Simulation summary

[r2SCAN meta-GGA] Sc₂Fe₅AlB₂ [P4/mbm]: plasma frequency = 3.31 eV, rms Fermi velocity = 3.25 ×10⁵ m/s, resistivity times mean free path = 17.0 ×10⁻¹⁶ Ω m², lowest plasma frequency = 2.55 eV, highest plasma frequency = 4.44 eV, resistivity times mean free path along best axis = 10.5 ×10⁻¹⁶ Ω m²